Computed values

Task: estimate the r2SCAN-D4//ωB97X-D3(BJ) result for gaseous AlH(AsH3) (name: (arsine)hydridoaluminium) (remark: not checked against measurements).
Answer: anion vertical detachment energy (the anion is rearranged) 1.58 eV

Task: estimate the harmonic transition-state theory on RPBE//rev-vdW-DF2 result for the CHCHC* fragmentation step giving CHC* + CH* on an Rh(111) slab.
Answer: log10 of the forward rate constant in s⁻¹ (200 °C) 1.6, log10 of the forward rate constant in s⁻¹ (300 °C) 3.7, log10 of the forward rate constant in s⁻¹ (400 °C) 5.2 and log10 of the backward rate constant in s⁻¹ (300 °C, per site at unit coverages) 2.5

Q: What does DD-PBE0 give for H interstitial in amorphous In-W-O (In:W = 14:1) (156-atom supercell, sample 1) (remark: a learned potential made the glass; not checked against measurements)?
A: The transition level below conduction band (+1/-1, between each charge's most stable site, counting only the hydride at -1) is -1.07 eV and the transition level below conduction band (+1/-1, between each charge's most stable site) is -0.69 eV.

Q: What does transition-state theory on rev-vdW-DF2//r2SCAN+rVV10 give for imidazole adsorbed on Cu(111) (clean surface) (at a gas pressure of 10 Pa, in a 0.88 nm² simulation cell) (remark: this method missed its lab check on desorption)?
A: The log10 of the equilibrium fractional coverage by the intact molecule, ignoring reactions (250 °C) is -5.2.